compound, symmetry, functional, volume [Å³/atom]
InLaNa2Se4, "P2/m, monoclinic", r²SCAN, 26